DFT results

[rev-vdW-DF2] Mo(PF2)(PF3)3(a) → Mo(PF2)(PF3)2(a) + PF3(a) on the molybdenum (110) surface (remark: this method missed its lab check; no saddle, as the path falls straight to the products): energy of the proposed path's top above the adsorbed reactant = 0.23 eV
[r2SCAN+rVV10//rev-vdW-DF2] reaction Ti(CH3NCH2)* → Ti* + CH3NCH2* on Si/Ti-terminated C54-TiSi2(131) (axes a < b < c) (remark: the same calculation in rev-vdW-DF2 missed its lab check; no saddle was found on the path): energy of the proposed path's top above the adsorbed reactant = 0.72 eV
[rev-vdW-DF2] the reaction MoO2Cl2* → MoO2Cl* + Cl* on Si-terminated Mo3Si(110) precovered with 8.9 Si per nm², 1.35 nm² cell (remark: this method missed its lab check on clean surfaces' barriers; an adsorbed state may be short-lived; no saddle, as the path falls straight to the products): energy of the proposed path's top above the adsorbed reactant = 0.14 eV
[r2SCAN+rVV10//rev-vdW-DF2] Al(CH3)2Cl* dissociation to Al(CH3)2* and Cl* on the Al/Sc-terminated Al3Sc(111) surface with 10.3 preadsorbed Sc atoms per nm², cell cross-section 1.16 nm^2 (remark: the same calculation in rev-vdW-DF2 missed its lab check on clean surfaces' barriers; the surface itself rearranges; may include the slab's own magnetism; the program warned about an electronic state; an adsorbed state may be short-lived; it may split as it lands; no saddle was found on the path): energy of the proposed path's top above the adsorbed reactant = 0.24 eV
[r2SCAN+rVV10//rev-vdW-DF2] reaction Rh(Me-amd)(CO)2* → Rh(CO)2* + Me-amd* on Rh(111) precovered with 11.4 Al per nm², 1.57 nm² cell, Me-amd: N,N'-dimethylacetamidinate (remark: the same calculation in rev-vdW-DF2 missed its lab check on clean surfaces' barriers; the surface itself rearranges; the layer rearranges into a higher form than its reference, and a lower one may exist; an adsorbed state may be short-lived; it may split as it lands; the layer has a lower arrangement that the search missed; the search may have missed a lower arrangement of the layer; no saddle, as the path falls straight to the products; the slab's lower magnetic state isn't used; the top lies below the separated reactants or products): energy of the proposed path's top above the adsorbed reactant = -0.07 eV
[r2SCAN+rVV10//rev-vdW-DF2] loss of one O atom from adsorbed O3 to the Ir(111) surface, leaving O2* and O*, at a PF3 precoverage of 2.9 per nm², cell cross-section 1.03 nm^2 (remark: the same calculation in rev-vdW-DF2 missed its lab check on clean surfaces' barriers; a stray imaginary mode, so a lower structure may lie near; an adsorbed state may be short-lived; it may split as it lands; no saddle, as the path falls straight to the products): energy of the proposed path's top above the adsorbed reactant = 0.01 eV
[r2SCAN+rVV10//rev-vdW-DF2] reaction Al(Me-amd)(CH3)2* → Al(CH3)2* + Me-amd* on Al/Cu-terminated η2-CuAl(001) (axes b < c < a), Me-amd: N,N'-dimethylacetamidinate (remark: the same calculation in rev-vdW-DF2 missed its lab check; no saddle was found on the path): energy of the proposed path's top above the adsorbed reactant = 0.20 eV, energy of the proposed path's top relative to the gas-phase reactant = -1.79 eV
[optB88-vdW//rev-vdW-DF2] the reaction Al(CH3)2Cl* → Al(CH3)2* + Cl* on Al/Co-terminated CoAl(110) precovered with 6.6 Cl per nm², 0.91 nm² cell (remark: the same calculation in rev-vdW-DF2 missed its lab check on clean surfaces' barriers; an adsorbed state may be short-lived; the program warned about an electronic state; the layer rearranges into a higher form than its reference, and a lower one may exist; no saddle, and the path may rise further): energy of the proposed path's top above the adsorbed reactant = 0.44 eV